First-principles data

Q: What does PET-MAD-S 1.6 (machine-learned potential) give for the Ti6RuCu5 (010) surface (Cmm2, #35) (19.6-Å-thick slab)?
A: The γ_surf is 1.91 J/m^2.

Task: estimate the r2SCAN+D3(BJ) result for the Rb2NaRhF6 (110) surface (Fm-3m, #225) (9.0-Å-thick slab).
Answer: γ_surf 0.65 J/m^2

Q: What does N12 give for the Hg3ZnTe4 (11-20) surface (R3m, #160) (9.1-Å-thick slab) (remark: doubtful: it includes the strain energy of another functional's geometry)?
A: The γ_surf is 0.07 J/m^2.

Task: estimate the HISS result for the (100) surface of Ba2MnB2O6 (C2/m) (12.5 Å film) (remark: not the ground state; doubtful: it includes the strain energy of another functional's geometry).
Answer: γ_surf 0.76 J/m^2

Task: estimate the rev-vdW-DF2 result for the TaRhP (010) surface (Pnma, #62) (3.7-Å-thick slab) (remark: doubtful: it includes the strain energy of another functional's geometry).
Answer: γ_surf 2.28 J/m^2

Q: What does WC give for the ZrIn2Al (100) surface (I4/mmm, #139) (10.3-Å-thick slab) (remark: doubtful: it includes the strain energy of another functional's geometry)?
A: The γ_surf is 1.45 J/m^2.

Q: What does mBEEF give for the Sc2ZrAl5 (100) surface (I4/mmm, #139) (4.1-Å-thick slab) (remark: doubtful: it includes the strain energy of another functional's geometry)?
A: The γ_surf is 1.39 J/m^2.

Task: estimate the HSE result for the YTi6Sn4 (10-11) surface (R-3m, #166) (14.5-Å-thick slab) (remark: doubtful: it includes the strain energy of another functional's geometry).
Answer: γ_surf 1.67 J/m^2

Q: What does HSE give for the FeRh2Co (100) surface (I-4m2, #119) (3.6-Å-thick slab) (remark: doubtful: it includes the strain energy of another functional's geometry)?
A: The γ_surf is 1.98 J/m^2.

Q: What does HSE give for the NbW4 (110) surface (C2/m, #12) (8.5-Å-thick slab) (remark: doubtful: it includes the strain energy of another functional's geometry)?
A: The γ_surf is 3.89 J/m^2.

Q: What does optB88-vdW give for the Ti5WRu4 (101) surface (P4/mmm, #123) (9.0-Å-thick slab) (remark: doubtful: it includes the strain energy of another functional's geometry)?
A: The γ_surf is 3.11 J/m^2.

Q: What does r²SCAN give for the (11-20) surface of MgTi4InN2 (P-6m2) (7.6 Å film)?
A: The γ_surf is 1.96 J/m^2.

Q: What does PBEsol+SOC give for the FePt2 (001) surface (I41/amd, #141) (5.7-Å-thick slab)?
A: The γ_surf is 2.61 J/m^2.

Task: estimate the optB88-vdW result for the ScPd2Ga (10-10) surface (P63/mmc, #194) (7.4-Å-thick slab) (remark: doubtful: it includes the strain energy of another functional's geometry).
Answer: γ_surf 1.74 J/m^2

Q: What does SevenNet-l3i5 (machine-learned potential) give for the (10-11) surface of Co4Pd (R-3m) (6.6 Å film)?
A: The γ_surf is 2.15 J/m^2.

Q: What does GGA-PBEsol give for the Cd2Hg2STe3 (11-20) surface (R3m, #160) (11.2-Å-thick slab)?
A: The γ_surf is 0.18 J/m^2.

Q: What does PET-OMat-S (machine-learned potential) give for the TiNi2Si6 (10-10) surface (P-3m1, #164) (12.8-Å-thick slab)?
A: The γ_surf is 1.38 J/m^2.

Task: estimate the GGA-PBEsol result for the (11-20) surface of KNCO (R3m) (10.4 Å film).
Answer: γ_surf 0.17 J/m^2

Task: estimate the GGA-PBEsol result for the (110) surface of ZrTi2Nb2N5 (I4mm) (4.4 Å film).
Answer: γ_surf 1.45 J/m^2

Task: estimate the MS0 result for the HfInSe2 (11-20) surface (R3m, #160) (7.2-Å-thick slab) (remark: doubtful: it includes the strain energy of another functional's geometry).
Answer: γ_surf 0.52 J/m^2

Task: estimate the GGA-PBEsol result for the Ta2Ni3Ge (10-10) surface (P63/mmc, #194) (8.4-Å-thick slab).
Answer: γ_surf 2.83 J/m^2

Task: estimate the vdW-DF-cx result for the Rh3In4 (0001) surface (R-3m, #166) (7.2-Å-thick slab) (remark: doubtful: it includes the strain energy of another functional's geometry).
Answer: γ_surf 1.22 J/m^2

Q: What does SevenNet-l3i5 (machine-learned potential) give for the Zr2Rh2Ag (100) surface (P4/mbm, #127) (7.5-Å-thick slab)?
A: The γ_surf is 1.58 J/m^2.

Task: estimate the PET-OMAD-S (machine-learned potential) result for the (100) surface of BaZnO2 (Pnma) (11.9 Å film).
Answer: γ_surf 0.96 J/m^2